DFT results

With HSE, we obtain for the MgCdZnSe$_{3}$ (10$\bar{1}$0) surface in #186 (thickness t = 10.8 Å) an ionization potential of 6.28 eV.
With r²SCAN, we obtain for Co$_{11}$IrPd$_{12}$ in #156 a lattice constant a of 5.347 Å and a lattice constant c of 12.87 Å.
With HSE, we obtain for the RhPd (11$\bar{2}$0) surface in #156 (thickness t = 9.5 Å) a work function of 4.78 eV.
Calculations on MgCu$_{2}$SiS$_{3}$Se in #8 with evGW@r²SCAN yield a computed widest gap near the Fermi level of 2.562 eV and a computed gap between filled and empty levels of 2.562 eV.
Calculations on the (001) surface of NiSeS in P213 (14.2 Å film) with optB86b-vdW yield a work function of 5.07 eV.
Experimentally, undoped CdS (hexagonal (greenockite)) has a band gap of 2.42 eV (direct). Calculations on a neutral S vacancy (site 5 of 5) in CdS in R3m (40-atom cell) with r²SCAN+D3(BJ)-ATM yield a computed widest gap near the Fermi level of 1.433 eV and a computed gap between filled and empty levels of 1.433 eV.
Calculations on KGeF$_{2}$Cl in #11 with r²SCAN+D3(BJ) yield a computed smallest direct gap of 4.006 eV.
Calculations on La$_{2}$InGe in #38 with HISS yield a density of states within about 0.2 eV of the Fermi level of 0.772 states/eV per atom and a mean Fermi velocity of 2.922 10⁵ m/s.
With rVV10, we obtain for a Ta-on-Nb substitution in NbReS$_{4}$ in #2 (1 of 6 replaced) (remark: doubtful: the cells may differ in a second way, such as a distortion that only some of them made, so their differences needn't come from the stated change) a density of states within about 0.4 eV of the Fermi level of 0.364 states/eV per atom.
Calculations on Ru$_{4}$FeGa$_{5}$ in #123 with HSE yield a net moment of 0.28 μB per atom.
With HSE, we obtain for the CdZn$_{2}$STe$_{2}$ (100) surface in #119 (thickness t = 6.3 Å) an ionization potential of 5.61 eV.
When undoped Cu2ZnSiS4 (orthorhombic, wurtzite-derived, Pmn21) is measured, the band gap is 3.04 eV. With r²SCANh, we obtain for Pb substituting for Zn in Cu2ZnSiS4 in Pmn21 (1 in 4) a computed widest gap near the Fermi level of 2.478 eV and a computed gap between filled and empty levels of 2.478 eV.
With HISS, we obtain for the MgHg$_{4}$SeTe$_{4}$ (100) surface in #44 (thickness t = 9.1 Å) a computed band gap of 1.72 eV.
With PET-MAD-S 1.6 (machine-learned potential), we obtain for a neutral H interstitial in LaRuRhAs2 in I-4m2 (25-atom cell, from the pure elements) a defect formation energy of 0.38 eV.
With GGA-PBEsol, we obtain for the VMoRu (110) surface in #129 (thickness t = 8.5 Å) a computed band gap of 0.00 eV.
Calculations on neutral H in an interstitial position in HfPdSn in #186 (36 atoms/cell) with HSE yield a density of states within about 0.4 eV of the Fermi level of 0.174 states/eV per atom.
With GGA-PBEsol, we obtain for CrAg$_{3}$Se$_{4}$ in #215 an elastic constant C44 of 5.11 GPa, a largest spin moment on one atom of 1.496 μB and a Poisson's ratio (Hill average) of 0.365.
Calculations on the Ag$_{2}$ClBr (010) surface in #42 (thickness t = 11.8 Å) with HSE yield a computed smallest direct gap of 3.141 eV.
With GGA-PBEsol, we obtain for the Fe$_{2}$Pt$_{2}$Ni$_{5}$ (001) surface in #12 (thickness t = 18.7 Å) a work function of 5.24 eV.
With HSE, we obtain for the Ca$_{2}$Ni$_{3}$O$_{8}$ (110) surface in #12 (thickness t = 5.0 Å) a mean distance to the nearest neighbour of 1.855 Å, a distance between the film's outermost nuclei of 3.639 Å and a shortest distance between two atoms of 1.707 Å.
With LDA, we obtain for the LaSF (11$\bar{2}$0) surface in #187 (thickness t = 16.4 Å) (remark: doubtful: it includes the strain energy of another functional's geometry) a surface energy of 1.09 J/m².
With mBEEF, we obtain for the LaAgSeTe (11$\bar{2}$0) surface in #166 (thickness t = 11.8 Å) an electron affinity of 2.95 eV.
Calculations on MgZr$_{3}$Ir$_{2}$NiAl$_{2}$ in #38 with r²SCAN (remark: doubtful: the k-mesh, or the interpolation on it, may be too coarse) yield a lattice constant a of 3.525 Å, a lattice constant b of 12.30 Å and a lattice constant c of 7.160 Å.
With rMS-RPBEl, we obtain for a Se-on-Cl substitution in K$_{4}$HClBr$_{2}$ in #10 (1 of 4 replaced) (remark: doubtful: differences from other cells or methods may come from unequal k-meshes, smearings or other settings) a largest spin moment on one atom of 0.515 μB.
With HSE, we obtain for Zn substituting for Ga in a sheet of In3GaSe3S (1 in 4) a computed widest gap near the Fermi level of 1.293 eV, a computed gap between filled and empty levels of 0.829 eV, a net spin moment of the cell of 1 μB and a largest spin moment on one atom of 0.147 μB.
With MACE-MPA-0 (machine-learned potential), we obtain for Hf$_{3}$Zr$_{4}$Sc$_{5}$Co$_{2}$Bi$_{4}$ in #38 an energy of formation of -0.33 eV per atom.
Calculations on a neutral Ge-on-Cr antisite in CrNiGe in Cmcm (24-atom cell, from the pure elements) with r²SCAN (remark: doubtful: it includes the strain energy of another functional's geometry) yield a defect formation energy of 1.92 eV.
Calculations on the Ba$_{2}$Ca$_{3}$Ag$_{2}$ (110) surface in #12 (thickness t = 12.6 Å) with rev-vdW-DF2 (remark: doubtful: it includes the strain energy of another functional's geometry) yield a surface energy of 0.57 J/m².
Calculations on the Mo$_{5}$Ag (110) surface in #12 (thickness t = 7.7 Å) with r²SCAN yield a density of states within about 0.2 eV of the Fermi level of 0.805 states/eV per atom.
With PET-OMat-S+D3(BJ) (machine-learned potential), we obtain for the CsNaPtAs$_{2}$ (100) surface in #63 (thickness t = 6.8 Å) a surface energy of 0.39 J/m².
Calculations on a Ga-on-Be substitution in Be$_{2}$Ge$_{2}$P$_{3}$As in #5 (1 of 8 replaced) with GGA-PBEsol yield a substitution energy of 0.78 eV.
With HSE, we obtain for a neutral Mg-site vacancy in MgRuCo$_{2}$C in #123 (30-atom host supercell, chemical potentials taken from the elemental phases) (remark: doubtful: it includes the strain energy of another functional's geometry) a defect formation energy of 1.97 eV.